Formula, Space group, Method, Remark, Magnetic moment [μB/atom]
Sc-Ga compound Sc3Ga, "P6_3/mmc, No. 194", PBEsol, the magnetic order is undecided, 0.25